DFT results

Cr3Ir4 [I4/mmm] / r2SCAN-L / volume per atom: 13.3 Å3/atom